Calculated properties

compound, case, functional, remark, "Ir 4f7/2 binding energy (referenced to the Fermi level, calibrated to one measured line) [eV]", binding energy offset of the iridium 4f7/2 photoemission peak from the substrate's own peak [eV], initial-state contribution to the Ir 4f7/2 core-level shift relative to the substrate peak [eV], ΔBE_final(Ir 4f7/2) vs. substrate peak [eV]
pristine Ir(111), "surface Ir atom (bonded to 9 Ir, and to Ge of the adsorbate; level with the adsorbate-free surface's top heavy atom) beside intact adsorbed GeCl4, adsorbate coverage of 0.98 per nm²", r2SCAN ΔSCF on r2SCAN+rVV10 geometries, "its lab check passed, but had no case like this; partly dissociated, with a bond stretched by over 18%; at best metastable, as a reacted form is lower", 60.54, -0.27, -0.42, 0.15